Q: What does PBEsol+DMFT give for Ta2CuPdAl2 in C2/m?
A: The largest long-lived d-shell local moment in the paramagnetic state is 0.024 μ_B, the instantaneous d-shell moment (maximum over sites) is 0.782 μ_B and the quasiparticle mass enhancement factor m*/mb is 1.005.